Calculated properties

[r2SCAN+SOC] RhGe [Pnma], (001) surface, 16.1 Å film (remark: doubtful: it includes the strain energy of another functional's geometry): E_surf = 1.71 J m⁻²